- oxygen interstitial (O_i) in amorphous In-Zn oxide with In:Zn = 2:1, at a site where it rests at charge 0 as a peroxide ion, with O bonded to In at 2.18 Å, In at 2.28 Å, In at 2.38 Å, In at 2.59 Å, and O bonded to In at 2.23 Å, In at 2.33 Å, In at 2.49 Å: DFT-r2SCAN (remark: a learned potential made the glass; not checked against measurements, and a related check on crystals missed; the RPA puts such levels lower in energy; one site in one model) (2-/0) thermodynamic transition level below the conduction band edge 0.56 eV
- intact O2 molecule in the interstitial space of amorphous In–Ga–Zn oxide (In/Ga/Zn = 3/1/1), site: beside a void, form at q = 0: triplet O2, metal bonds: none on either O: HSE06 (relaxed in HSE06) (remark: a learned potential made the glass; not checked against measurements, and a related check on crystals missed; one site in one model) (2-/0) thermodynamic transition level below the conduction band edge 0.05 eV, (-/0) thermodynamic transition level below the conduction band edge 0.07 eV, (2-/-) thermodynamic transition level below the conduction band edge 0.03 eV
- O-site F in amorphous Ga-Zn mixed oxide ([Ga]:[Zn] = 1:5), O site originally coordinated by Ga (1.84 Å) and three Zn (1.96, 2.06 and 2.15 Å): HSE06 (relaxed in HSE06) (remark: a learned potential made the glass; not checked against measurements; one site in one model; the ion has left its site, so it's more like an interstitial near a neutral vacancy) (-/+) thermodynamic transition level below the conduction band edge -0.07 eV
- O-site F in amorphous In-Ga mixed oxide ([In]:[Ga] = 1:1), site: O, original bonds: O–Ga 1.84 Å, O–Ga 1.85 Å, O–In 2.18 Å: DFT-HSE06 (remark: a learned potential made the glass; not checked against measurements; one site in one model) (-/+) thermodynamic transition level below the conduction band edge -0.91 eV
- O vacancy in low-density a-InGaZnO4 (density 5.53 g/cm³), 168-atom supercell, sample 7: DD-PBE0 (remark: a learned potential made the glass; not checked against measurements; corrected for the glass's own relaxation) depth of the thermodynamic transition level ε(+2/0) below the CBM, using the most stable site for each charge 0.41 eV
- interstitial oxygen in amorphous indium gallium zinc oxide (In:Ga:Zn = 1:3:2), avg. over sites: DFT-r2SCAN (remark: a learned potential made the glass; not checked against measurements, and a related check on crystals missed; the RPA puts such levels lower in energy) (2-/0) thermodynamic transition level below the conduction band edge 1.12 eV
- N occupying the oxygen site in amorphous 2:1:1 In-Ga-Zn oxide, at an O site with original Zn–O bonds of 1.92 and 2.02 Å and In–O bonds of 2.09 and 2.15 Å: HISS (remark: a learned potential made the glass; not checked against measurements, and a related check on crystals missed; one site in one model) (-/+) thermodynamic transition level below the conduction band edge 1.31 eV, (-/+) thermodynamic transition level above the valence band edge 1.84 eV
- hydrogen interstitial (H_i) in amorphous In-Zn oxide with In:Zn = 1:5, avg. over sites: DFT-HSE06 (remark: a learned potential made the glass; not checked against measurements; the RPA puts such levels lower in energy; some of its traps are shallow in r2SCAN, and may ionise in a larger cell) (-/+) thermodynamic transition level below the conduction band edge -0.85 eV, depth of the ε(+1/-1) transition level below the CBM, after any downhill hop at each charge -0.84 eV
- oxygen interstitial (O_i) in amorphous In-Ga oxide with In:Ga = 2:1, site of a peroxide dumbbell at defect charge 0, one O lying 1.86 Å from Ga and 2.17 Å from In, its partner 2.22 and 2.52 Å from two In atoms: HSE06 (relaxed in HSE06) (remark: a learned potential made the glass; not checked against measurements, and a related check on crystals missed; one site in one model; includes a lasting rearrangement of the glass; a lower form of another sort isn't counted) (-/0) thermodynamic transition level below the conduction band edge 0.34 eV, (2-/-) thermodynamic transition level below the conduction band edge 1.62 eV, (-/0) thermodynamic transition level above the valence band edge 2.02 eV, (2-/-) thermodynamic transition level above the valence band edge 0.75 eV
- oxygen interstitial (O_i) in amorphous In-Ga oxide with In:Ga = 1:2, at a site where it rests at charge 0 as a peroxide ion, with O bonded to Ga at 1.90 Å, Ga at 1.97 Å, and O bonded to In at 2.15 Å, In at 2.26 Å: HISS (remark: a learned potential made the glass; not checked against measurements, and a related check on crystals missed; a single hole may be bound too weakly; one site in one model) (-/0) thermodynamic transition level below the conduction band edge 1.06 eV, (2-/-) thermodynamic transition level below the conduction band edge 2.13 eV, (-/0) thermodynamic transition level above the valence band edge 2.90 eV, (2-/-) thermodynamic transition level above the valence band edge 1.82 eV
- N on O's site in amorphous Ga2O3, at an O site originally bonded to Ga at 1.85 Å, Ga at 1.85 Å, Ga at 1.96 Å: DFT-r2SCAN (remark: a learned potential made the glass; not checked against measurements, and a related check on crystals missed; a single hole may be bound too weakly; one site in one model) (0/+) thermodynamic transition level below the conduction band edge 1.38 eV, (-/0) thermodynamic transition level below the conduction band edge 0.91 eV, (0/+) thermodynamic transition level above the valence band edge 1.12 eV, (-/0) thermodynamic transition level above the valence band edge 1.59 eV
- F occupying the oxygen site in amorphous 2:2:1 In-Ga-Zn oxide, O site with d(O–Ga) = 1.86 Å and d(O–In) = 2.09, 2.23 Å in the defect-free cell: DFT-r2SCAN (remark: a learned potential made the glass; not checked against measurements; one site in one model; in a larger cell the conduction band may take its electrons) (-/+) thermodynamic transition level below the conduction band edge -0.92 eV
- N occupying the oxygen site in amorphous 2:1:3 In-Ga-Zn oxide, at an O site with original Zn–O bonds of 1.98 and 2.08 Å and In–O bonds of 2.17 and 2.22 Å: HISS (remark: a learned potential made the glass; not checked against measurements, and a related check on crystals missed; a single hole may be bound too weakly; one site in one model) (0/+) thermodynamic transition level below the conduction band edge 1.53 eV, (-/0) thermodynamic transition level below the conduction band edge 1.01 eV, (0/+) thermodynamic transition level above the valence band edge 1.62 eV, (-/0) thermodynamic transition level above the valence band edge 2.14 eV
- interstitial H in amorphous In-Ga-Zn oxide (In:Ga:Zn = 1:2:1), 171-atom sample no. 5: DFT-HSE06 (remark: a learned potential made the glass; not checked against measurements; the RPA puts such levels lower in energy) E_CBM − ε(+1/-1) for the lowest-energy site at each q (hydride only at q = -1) -0.35 eV, depth of the thermodynamic transition level ε(+1/-1) below the CBM, using the most stable site for each charge -0.03 eV
- vacant O site in amorphous In–Ga–Zn oxide (In:Ga:Zn = 1:4:1), 174-atom supercell, sample 1: DFT-r2SCAN (remark: a learned potential made the glass; not checked against measurements; the RPA puts such levels lower in energy; corrected for the glass's own relaxation) depth of the thermodynamic transition level ε(+2/0) below the CBM, using the most stable site for each charge -0.57 eV
- F on O's site in amorphous In-Ga-Zn oxide (In:Ga:Zn = 2:3:1), at an O site originally bonded to Ga at 1.91 Å, Zn at 1.95 Å, Zn at 1.98 Å, In at 2.20 Å: DFT-HSE06 (remark: a learned potential made the glass; not checked against measurements; one site in one model; the ion has left its site, so it's more like an interstitial near a neutral vacancy; a lower form of another sort isn't counted) (-/+) thermodynamic transition level below the conduction band edge -0.19 eV
- F on O's site in amorphous In2O3, at an O site originally bonded to In at 2.10 Å, In at 2.18 Å, In at 2.21 Å, In at 2.22 Å: DFT-HSE06 (remark: a learned potential made the glass; not checked against measurements; one site in one model; in a larger cell the conduction band may take its electrons; includes a lasting rearrangement of the glass) (-/+) thermodynamic transition level below the conduction band edge -1.05 eV
- missing oxygen atom in amorphous In-Zn oxide with an In-to-Zn atomic ratio of 1:2, 156-atom supercell, sample 4: HSE06 (relaxed in HSE06) (remark: a learned potential made the glass; not checked against measurements; the RPA puts such levels lower in energy) depth of the thermodynamic transition level ε(+2/0) below the CBM, using the most stable site for each charge -0.53 eV
- O-site N in amorphous In-Zn mixed oxide ([In]:[Zn] = 1:3), fourfold oxygen site, bonds of 2.08, 2.11 and 2.35 Å to In and 2.15 Å to Zn before defect formation: HSE06 (relaxed in HSE06) (remark: a learned potential made the glass; not checked against measurements, and a related check on crystals missed; the RPA puts such levels lower in energy; one site in one model) (-/+) thermodynamic transition level below the conduction band edge -0.06 eV
- F occupying the oxygen site in amorphous 2:1:2 In-Ga-Zn oxide, O site originally coordinated by Ga (1.90 Å) and three Zn (2.05, 2.05 and 2.05 Å): HSE06 (relaxed in HSE06) (remark: a learned potential made the glass; not checked against measurements; one site in one model; includes a lasting rearrangement of the glass) (-/+) thermodynamic transition level below the conduction band edge -1.09 eV
- hydrogen interstitial (H_i) in amorphous In-Zn oxide with In:Zn = 5:1, 174-atom supercell, sample 1: HISS (remark: a learned potential made the glass; not checked against measurements) E_CBM − ε(+1/-1) for the lowest-energy site at each q (hydride only at q = -1) -0.89 eV, depth of the thermodynamic transition level ε(+1/-1) below the CBM, using the most stable site for each charge -0.62 eV
- N occupying the oxygen site in amorphous 4:1:1 In-Ga-Zn oxide, at the oxygen site with four indium nearest neighbours at 2.12, 2.15, 2.17 and 2.20 Å prior to defect formation: DFT-r2SCAN (remark: a learned potential made the glass; not checked against measurements, and a related check on crystals missed; the RPA puts such levels lower in energy; one site in one model) (-/+) thermodynamic transition level below the conduction band edge 0.37 eV
- O vacancy with two H inside, in amorphous GaZnO (cation ratio Ga:Zn = 1:1), avg. over sites: HSE06 (relaxed in HSE06) (remark: a learned potential made the glass; not checked against measurements; the RPA puts such levels lower in energy) (0/2+) thermodynamic transition level below the conduction band edge 0.05 eV, depth of the ε(+2/0) transition level below the CBM, after any downhill hop at each charge 0.16 eV
- an interstitial O2 molecule in amorphous In-Ga oxide (In:Ga = 3:1), at a site beside a void where it rests at charge 0 as a triplet O2 molecule, with O bonded to no metal, and O bonded to no metal: HSE06 (relaxed in HSE06) (remark: a learned potential made the glass; not checked against measurements, and a related check on crystals missed; one site in one model) (2-/0) thermodynamic transition level below the conduction band edge 0.33 eV, (-/0) thermodynamic transition level below the conduction band edge 0.21 eV, (2-/-) thermodynamic transition level below the conduction band edge 0.45 eV